According to DFT (r2SCAN), the fluorine–arsenic complex (F_N–As_N) in GaN (net charge 0 e) has a QTAIM charge of a single Ga atom 1.8 Å away from the defect centre of 0.87 e, a mean Bader charge on 2 Ga atoms at 2.5 Å from the defect centre of 1.67 e, a QTAIM charge of a single N atom 2.6 Å away from the defect centre of -1.60 e, a mean Bader charge on 2 Ga atoms at 2.7 Å from the defect centre of 1.41 e, a mean Bader charge on 2 N atoms at 3.2 Å from the defect centre of -1.61 e and a QTAIM charge of a single N atom 3.3 Å away from the defect centre of -1.60 e. According to DFT (r2SCAN), the silicon–oxygen complex (Si_As–O_As) in GaAs (charge 0, atom: Ga with 1 Si at 2.34 Å and 2 As at 2.41 to 2.42 Å, 2.3 Å from the defect) has a net Bader charge on Ga in the ground state of 0.41 e and a Bader charge difference Δq of Ga (defective minus pristine crystal) of -0.26 e. According to DFT (r2SCAN), the oxygen–oxygen complex (O_i–O_i) in β-Ga2O3 in C2/m (net charge -2 e) has a mean Bader charge on 2 Ga atoms at 3.0 Å from the defect centre of 1.92 e, a mean Bader charge on 2 O atoms at 3.2 Å from the defect centre of -1.31 e, a mean Bader charge on 2 O atoms at 3.9 Å from the defect centre of -1.29 e and a mean Bader charge on 2 O atoms at 4.7 Å from the defect centre of -1.30 e. According to r2SCAN on r2SCAN+rVV10 geometries, a surface Ga atom (bonded to 4 O, and to N of the adsorbate; 0.8 Å below the adsorbate-free surface's top heavy atom) beside reacted Sn(NMe2)4 (turned into C8H25N4Sn (with H from the slab, on Ga and O)) on amorphous InGaZnO4 bearing 6.9 OH groups per square nanometer (surface concentration Γ = 0.86 nm⁻²) (remark: one small patch, and a learned potential made the glass; the surface is metastable, as it has a lower form; other products may be lower) has a Ga Bader charge (ground state) of 1.90 e and a Bader charge of Ga with the core hole (hole charge included) of 2.28 e.